First-principles data

crystal, symmetry, case, functional, remark, result
Hg4MgSe4Te, "Imm2, no. 44", -, DFT (PBEsol), without LO-TO splitting, highest phonon wavenumber at q = 0 (without LO–TO splitting) 275 cm^-1
Hf5ZrGa2N2, "Amm2, no. 38", -, DFT (PBEsol), -, compression modulus 167 GPa
MnCdSe2, "R-3m, no. 166", using the MnHgSe2 cell parameters, DFT (PBEsol), without LO-TO splitting, highest phonon wavenumber at q = 0 (without LO–TO splitting) 294 cm^-1
InAlS3, "R3c, no. 161", -, PET-OMat-S (machine-learned potential), -, C44 29.13 GPa; ν (Hill average) 0.309; polycrystalline longitudinal elastic wave velocity vl 5.628 km/s; transverse wave speed cT in a polycrystalline solid 2.956 km/s; Debye temperature (elastic) 363.1 K